First-principles data

With r²SCAN+rVV10, we obtain for a free-standing (010) slab of polar orthorhombic (Pca21) Hf0.5Zr0.5O2 with 2 cation layers (polar axis c, Hf and Zr in alternate planes, with 2 × (O replaced by 2 F) on each face per 27 Å² cell) (remark: not checked against measurements; it may have no barrier to the lower form; only metastable) a mean cation–fluorine bond length for 1-fold coordinated surface fluorine of 1.88 Å, an average Bader charge q(F) at surface sites with 1 nearest-neighbour cation of -0.64 e, an avg. bond length of surface F (CN = 2) of 2.13 Å, an average Bader charge of 2-fold coordinated surface F of -0.75 e, an avg. bond length of surface O (CN = 4) of 2.18 Å and an average Bader charge of 4-fold coordinated surface O of -1.34 e.

With r²SCAN+rVV10, we obtain for a free-standing (112) film of 8 cation layers cut from tetragonal (P42/nmc) ZrO2 (indexed on a 3.6 × 3.6 × 5.2 Å cell, with 3 HF taken up on each face per 37 Å² cell) (remark: not checked against measurements; it may have no barrier to the lower form; only metastable) a mean cation–fluorine bond length for 1-fold coordinated surface fluorine of 1.98 Å, an average Bader charge q(F) at surface sites with 1 nearest-neighbour cation of -0.74 e, an avg. bond length of surface F (CN = 2) of 2.19 Å, an average Bader charge of 2-fold coordinated surface F of -0.79 e, an avg. bond length of surface O (CN = 3) of 2.08 Å and an average Bader charge of 3-fold coordinated surface O of -1.31 e.

With r²SCAN+rVV10, we obtain for a free-standing (111) slab of polar orthorhombic (Pca21) HfO2 with 5 cation layers (polar axis c, with 1 × (F⁻ added on the positive face and H⁺ added on the negative face) per 45 Å² cell) (remark: not checked against measurements) a mean bond length of F bound to 1 cation (at the polarization's positive face) of 1.94 Å, a mean Bader charge of F bound to 1 cation (at the polarization's positive face) of -0.72 e, an average bond length d_avg of O coordinated to 2 metal atoms at the surface with positive polarization charge of 1.98 Å, a mean Bader charge q_B of μ_2-O at the surface on the positive side of the polarization of -1.24 e, an average bond length d_avg of O coordinated to 3 metal atoms at the surface with positive polarization charge of 2.15 Å and a mean Bader charge q_B of μ_3-O at the surface on the positive side of the polarization of -1.33 e.

Calculations on a freestanding 10-cation-layer (010) slab cleaved from bulk C2/m β-Ga2O3 (indexed on a 12.2 × 3.0 × 5.8 Å cell, with 3 × (O replaced by 2 F) on each face per 69 Å² cell) with r²SCAN+rVV10 (remark: not checked against measurements) yield a mean cation–fluorine bond length for 1-fold coordinated surface fluorine of 1.76 Å, an average Bader charge q(F) at surface sites with 1 nearest-neighbour cation of -0.72 e, an avg. bond length of surface F (CN = 2) of 1.92 Å, an average Bader charge of 2-fold coordinated surface F of -0.74 e, an avg. bond length of surface O (CN = 2) of 1.81 Å and an average Bader charge of 2-fold coordinated surface O of -1.19 e.

With r²SCAN+rVV10, we obtain for a free-standing (101)-oriented anatase TiO2 film (I41/amd, 4 cation layers thick) (2×1 cell, with 2 × (O replaced by 2 F) on each face per 39 Å² cell) (remark: not checked against measurements) a mean cation–fluorine bond length for 1-fold coordinated surface fluorine of 1.74 Å, an average Bader charge q(F) at surface sites with 1 nearest-neighbour cation of -0.56 e, an avg. bond length of surface F (CN = 2) of 1.99 Å, an average Bader charge of 2-fold coordinated surface F of -0.70 e, an avg. bond length of surface O (CN = 3) of 1.95 Å and an average Bader charge of 3-fold coordinated surface O of -1.17 e.